Calculated properties

When C40 TaGe₂ is calculated with r2SCAN+rVV10, for the best-conducting or the mean polarisation (remark: above a zero of ε1 at 0.77 eV that is too damped to count), the first plasmon energy Ep (best-conducting or mean polarisation) is 19.82 eV.

When AgMg₃Se₄ (Pm3̄m, cubic) is calculated with r2SCAN+rVV10, for the best-conducting or the mean polarisation, the first plasmon energy Ep (best-conducting or mean polarisation) is 1.24 eV.